{"compound": "ordered Hg0.2Cd0.8S", "space_group": "R3m, #160", "method": "r2SCAN+rVV10 shifted to the HSE06 gap", "ordinary refractive index at 589 nm": 2.52, "n (E ∥ c, λ = 589 nm)": 2.59}
{"compound": "alpha-BaZrF6", "method": "r2SCAN shifted to the HSE06 gap", "RI at 589 nm (vibration direction 7° from a)": 1.57, "index of refraction along b at a wavelength of 589 nm": 1.58, "refractive index at 589 nm nearly normal to the ab plane": 1.59}
{"compound": "PaPuN2Se", "space_group": "I4mm, #107", "method": "r2SCAN shifted to the HSE06 gap", "ordinary refractive index at 589 nm": 3.89, "n (E ∥ c, λ = 589 nm)": 3.71}
{"compound": "C2H6N8O4", "space_group": "P-1", "method": "r2SCAN+rVV10 shifted to the HSE06 gap", "RI at 589 nm (vibration direction 27° from a)": 1.43, "RI at 589 nm (34° from the c axis)": 1.87, "principal refractive index at 589 nm approximately along b*": 1.92}
{"compound": "Zn4InGaO7", "space_group": "P6_3/mmc, #194", "method": "r2SCAN shifted to the HSE06 gap", "ordinary refractive index at 589 nm": 1.99, "n (E ∥ c, λ = 589 nm)": 1.98}
{"compound": "NaCdInF6", "space_group": "P4_2nm, #102", "method": "r2SCAN shifted to the HSE06 gap", "ordinary refractive index at 589 nm": 1.46, "n (E ∥ c, λ = 589 nm)": 1.48}
{"compound": "Ca5Ga2As6", "space_group": "Pbam, #55", "method": "r2SCAN shifted to the HSE06 gap", "n (E ∥ a, λ = 589 nm)": 3.54, "index of refraction along b at a wavelength of 589 nm": 3.72, "n (E ∥ c, λ = 589 nm)": 3.67}
{"compound": "Li2TlMnCl8", "space_group": "P-1", "method": "r2SCAN+U shifted to the HSE06 gap", "RI at 589 nm (vibration direction 49° from a)": 1.85, "RI at 589 nm (36° from the c axis)": 2.13, "n(589 nm) at 46° from the b axis": 2.58}
{"compound": "CaY2Te4", "space_group": "Imma, #74", "method": "r2SCAN+rVV10 shifted to the HSE06 gap", "n (E ∥ a, λ = 589 nm)": 3.14, "index of refraction along b at a wavelength of 589 nm": 3.08, "n (E ∥ c, λ = 589 nm)": 3.27}
{"compound": "C15H12CrN2O2S2", "space_group": "P-1", "method": "r2SCAN+rVV10 shifted to the HSE06 gap", "RI at 589 nm (vibration direction 55° from a)": 1.85, "refractive index at 589 nm nearly normal to the ab plane": 2.05, "n(589 nm) at 32° from the b axis": 2.19}
{"compound": "titanite-type CaGe2O5", "space_group": "C2/c", "method": "r2SCAN shifted to the HSE06 gap", "n (E ∥ a, λ = 589 nm)": 1.82, "refractive index at 589 nm normal to the ab plane": 1.85, "index of refraction along b at a wavelength of 589 nm": 1.86}
{"compound": "Tl3TaSe2S2", "space_group": "Fmm2, #42", "method": "r2SCAN shifted to the HSE06 gap with spin–orbit coupling", "n (E ∥ a, λ = 589 nm)": 3.09, "index of refraction along b at a wavelength of 589 nm": 3.08, "n (E ∥ c, λ = 589 nm)": 3.11}